Calculated properties

According to r2SCAN+rVV10, the reaction O-H* + Hf(MeCp)2Me2 → O-Hf(MeCp)Me2* + MeCpH (Hf(MeCp)2Me2 = dimethylbis(methylcyclopentadienyl)hafnium) at a full inhibitor layer of acetylacetone (enol) (bound by Hacac + OH* → C5H7O2* + H2O; 3.3 per nm²), less one molecule per cell, on a-HfO₂ (6.7 OH/nm²) (1.19 nm² cell) (remark: not checked against measurements; from a constrained structure, not a true saddle; one patch of a glass that a learned potential made) has a transition-state energy (relative to the separated reactants) of 3.18 eV, an activation barrier (from the adsorbed state) of 3.88 eV and a shift of the transition-state energy by the inhibitor (inhibited less uninhibited surface, each at its best site) of 3.23 eV.